short-circuited Mo(110)/Pca2_1-Hf<sub>0.5</sub>Zr<sub>0.5</sub>O<sub>2</sub>(001)/Mo(110) heterostructure, 8 cation planes thick, ordered alloy, bcc Mo strained to fit the film, abrupt single-domain model, polarization counted from cubic fluorite, with 1/2 O added and 1/2 H added for each outermost cation at its top interface by LDA on r2SCAN+rVV10 geometries (remark: not checked against measurements; such voltages were far off in lab checks, mostly with the wrong sign) => internal bias voltage at zero displacement field (top minus bottom electron barrier height) 0.14 V